Simulation summary

| Formula | Space group | Case | Theory | Remark | Result |
|---|---|---|---|---|---|
| MgMnBi2S4Cl2 | C2/m | - | BEEF-vdW | not the ground state | highest spin magnetic moment among all atomic sites 4.335 μB |
| La4Ba (101) | No. 139 | 3.7 Å thin film | r2SCAN meta-GGA | - | electron work function 2.78 eV |
| Ga2Al3Zn3 | No. 166 | - | DFT-LDA | - | mean atomic volume 15.3 Å3/atom |
| V3Ni4Si4 | Immm | Ge substituting for Si (8-fold site), 1 in 12 | BLYP | doubtful | net spin magnetisation per cell 0.091 μB |
| NbTa2K3O9 | No. 65 | neutral fluorine interstitial, supercell of 30 atoms | DFT (PBEsol) | - | net spin magnetisation per cell 1 μB; highest spin magnetic moment among all atomic sites 0.579 μB |
| GeSi7 | No. 51 | neutral silicon vacancy (site 5 of 5), supercell of 32 atoms, under silicon-rich conditions | DFT-LDA | doubtful: it includes the strain energy of another functional's geometry | E_f 3.39 eV |
| GaPdRu2Sc4 | No. 166 | - | PET-OMAD-S (machine-learned potential) | - | mean atomic volume 16.7 Å3/atom |
| Hf2TlC | P63/mmc | Ag substituting for Tl, 1 in 8 | DFT (PBEsol) | - | density of states N(E) averaged over approximately E_F ± 0.4 eV 0.376 states/eV per atom |
| HfMn4As2 | P42/mnm | - | DFT (PBEsol) | - | density of states N(E) averaged over approximately E_F ± 0.4 eV 1.018 states/eV per atom; degree of spin polarisation around E_F 6.17 %; highest spin magnetic moment among all atomic sites 0.125 μB |
| AlTa3C2 MAX phase | - | hafnium substituting for tantalum (3-fold site), 16.7% Hf-doped | r2SCAN meta-GGA | - | density of states N(E) averaged over approximately E_F ± 0.4 eV 0.279 states/eV per atom |
| SnNiCuAg | No. 11 | - | HSE06 hybrid DFT | doubtful: it includes the strain energy of another functional's geometry | E_form -0.04 eV per atom |
| ScAlO3 perovskite | Pnma | Ge substituting for Al, 12.5% Ge | r2SCAN meta-GGA | - | net spin magnetisation per cell 1 μB; highest spin magnetic moment among all atomic sites 0.276 μB |
| Al4RhCuMo10 | No. 121 | - | r2SCAN meta-GGA | - | D_calc 8.545 g/cm³; mean nearest-neighbour (NN) spacing 2.512 Å; cell parameter a 6.907 Å; cell parameter along the c axis 10.05 Å; average bond length from Cu to its 14 closest atoms 2.852 Å; average bond length from Rh to its 14 closest atoms 2.875 Å |
| Ta2TiK3O9 | No. 164 | neutral oxygen vacancy (next to 1 Ta and 1 Ti), 30-atom supercell, elemental reference states | r2SCAN meta-GGA | doubtful | E_f -0.11 eV |
| AuPt12Sb3 | No. 123 | iron substituting for platinum (site 1 of 5), substituted fraction x = 1/24 | MACE-MPA-0 (machine-learned potential) | - | substitution energy E_sub -0.21 eV |
| PtNi2Cu5 | I4/mmm | (100) surface, 7.2 Å film | DFT (PBEsol) | - | mean nearest-neighbour (NN) spacing 2.444 Å; height difference between the highest and lowest nuclei in the film 5.605 Å; minimum nearest-neighbour distance 2.385 Å |